Calculated properties

| Crystal | Case | Theory | Remark | Result | lab value |
|---|---|---|---|---|---|
| orthorhombic Cu2GeTe3(010) contact on orthorhombic RuP2(101) | - | r2SCAN+rVV10 with HSE06 band edges | this method failed a lab check: a barrier's change between two metals on one substrate | Schottky barrier height for electrons 0.62 eV; Schottky barrier height for holes 0.42 eV | - |
| P4/mbm Nb3B2(100) on Fm-3m BaF2(110) | - | r2SCAN+rVV10 with HSE06 band edges | this method failed a lab check: a barrier's change between two metals on one substrate | Schottky barrier height for electrons 2.79 eV; Schottky barrier height for holes 6.05 eV | - |
| ScRh on Si(110) | - | r2SCAN with HSE06 band edges | this method failed its lab check | Schottky barrier height for electrons 0.24 eV; Schottky barrier height for holes 0.87 eV | - |
| cubic LuMg(100) contact on cubic GaAs(100) | - | r2SCAN+rVV10 with HSE06 band edges | this method failed a lab check: a barrier's change between two metals on one substrate | Schottky barrier height for electrons 0.41 eV; Schottky barrier height for holes 0.90 eV | - |
| Ti0.9La0.1O1.95/4H-SiC insulator-semiconductor interface | - | r2SCAN with hybrid band edges | a learned potential made the glass; this method failed a lab check: barrier for electrons | conduction band offset (Ti0.9La0.1O1.95 minus 4H-SiC) -0.414 eV | - |
| Ag(111) on YF3(001) (β-YF3 structure) | - | r2SCAN+rVV10 with HSE06 band edges | - | Schottky barrier height for electrons 4.35 eV | - |
| Na(110)–Li-terminated LiAlO2(101) (γ-LiAlO2 type) interface | - | r2SCAN+rVV10 with HSE06 band edges | - | Schottky barrier height for electrons 1.24 eV | - |
| Pd on β-Ga2O3(100) | - | r2SCAN with HSE06 band edges | this method failed its lab check | Schottky barrier height for electrons 0.76 eV; Schottky barrier height for holes 3.43 eV | Pd on Ga2O3 (β): Schottky barrier for electrons 1.27 eV (1.1e+17 carriers per cm³, n-type, e-beam evaporated contact, ideality factor 1.05, I-V) |
| cubic TiIr3(111) contact on palmierite-type Sr3V2O8(0001) | - | r2SCAN+rVV10 with HSE06 band edges | this method failed a lab check: a barrier's change between two metals on one substrate | Schottky barrier height for electrons 1.11 eV; Schottky barrier height for holes 4.12 eV | - |
| Im-3m Cs(110) on R-3m SrCN2(01-12) | - | r2SCAN+rVV10 with HSE06 band edges | this method failed a lab check: a barrier's change between two metals on one substrate | Schottky barrier height for electrons 0.62 eV; Schottky barrier height for holes 3.78 eV | - |
| Ni2Si on Si(110), with segregated C | - | r2SCAN with HSE06 band edges | this method failed its lab check | Schottky barrier height for electrons 0.51 eV; Schottky barrier height for holes 0.61 eV | - |
| Sc5Sn3 on InP(001) | - | r2SCAN with HSE06 band edges | this method failed its lab check | Schottky barrier height for electrons 0.18 eV; Schottky barrier height for holes 1.16 eV | - |
| LaRu2 on Ge(100) | - | r2SCAN with HSE06 band edges | this method failed its lab check | Schottky barrier height for electrons 0.47 eV; Schottky barrier height for holes 0.18 eV | - |
| Cu on 3C-SiC(110) | - | r2SCAN with HSE06 band edges | this method failed its lab check | Schottky barrier height for electrons 0.68 eV; Schottky barrier height for holes 1.54 eV | Cu on SiC: Schottky barrier for electrons 1.3 eV (300 K, n-type, highest reported value); Cu on SiC (6H): Schottky barrier for holes 1.6 eV (single crystal, (0001) face, p-type, interface formed at 400 C, current-voltage) |
| Ti on GaP(100) | - | r2SCAN with HSE06 band edges | this method failed a lab check: a barrier's change between two contacts on one III–V crystal; this method failed a lab check: a barrier's change between two nitrides or other such compounds on Si or Ge | Schottky barrier height for electrons 1.06 eV; Schottky barrier height for holes 1.18 eV | Ti on GaP: Schottky barrier for electrons 1.12 eV (300 K, n-type), Schottky barrier for holes 1.03 eV ((110) face, laterally homogeneous, image-force corrected, I/V) |
| I4/mmm Hf3Te2(001) on P21/m V2O5(001) | - | r2SCAN+rVV10 with HSE06 band edges | this method failed a lab check: a barrier's change between two metals on one substrate | Schottky barrier height for electrons 0.34 eV; Schottky barrier height for holes 2.49 eV | - |
| TiIr3 on Si(111) | - | r2SCAN with HSE06 band edges | this method failed its lab check | Schottky barrier height for electrons 0.55 eV; Schottky barrier height for holes 0.57 eV | - |
| PdPb2 on 6H-SiC(000-1) | - | r2SCAN with HSE06 band edges | this method failed its lab check | Schottky barrier height for electrons 1.21 eV; Schottky barrier height for holes 1.70 eV | - |
| Ag(111) on BaO-ended BaTiO3(001) (cubic perovskite structure) | - | r2SCAN+rVV10 with HSE06 band edges | - | Schottky barrier height for electrons 1.95 eV | - |
| TaO1.52N0.65/Si3Ge insulator-semiconductor interface | - | r2SCAN with hybrid band edges | a learned potential made the glass; this method failed its lab check | conduction band offset (TaO1.52N0.65 minus Si3Ge) 0.237 eV; valence band offset (barrier for holes from Si3Ge into TaO1.52N0.65) 2.66 eV | - |
| Er5Si3 on H-terminated diamond(110) | - | r2SCAN with HSE06 band edges | this method failed its lab check; 4f levels left out | Schottky barrier height for electrons 4.31 eV; Schottky barrier height for holes 0.99 eV | - |
| CrGe on GaN(000-1) | - | r2SCAN with HSE06 band edges | this method failed its lab check | Schottky barrier height for electrons 0.38 eV; Schottky barrier height for holes 2.78 eV | - |
| As substituting for P at the Au(001)/InP(001) interface | 1.43·10¹⁴ at./cm² | r2SCAN | an idealized interface; this method failed its lab check on Si and Ge | barrier height for electrons (Φ_B,n) 0.35 eV; Φ_Bp 0.68 eV | - |
| ErAs on 3C-SiC(100) | - | r2SCAN with HSE06 band edges | this method failed its lab check; 4f levels left out | Schottky barrier height for electrons 0.61 eV; Schottky barrier height for holes 1.61 eV | - |